Calculated properties

HfSSe, atomically thin sheet by PET-MAD-S 1.6 (machine-learned potential) => softest optical mode frequency at q = 0 (negative if unstable) 114.7 1/cm
R8 Si in R-3, at 7.5 GPa by SCC-DFTB (tight binding) => softest optical mode frequency at q = 0 (negative if unstable) 126.5 1/cm